Computed values

| crystal | symmetry | case | theory | remark | stretching force constant between B and C (the 3 nearest C) [eV/Å²] | stretching force constant between B and C (the 4th nearest C) [eV/Å²] |
|---|---|---|---|---|---|---|
| carbon | Fd-3m | $\mathrm{B_{C}}$, neutral charge state with 1 unpaired electron | r2SCAN | rough, as its electronic state depends on the k-points; the force constants are rough; sensitive to a small gap between the defect's levels | 12.9 | 8.1 |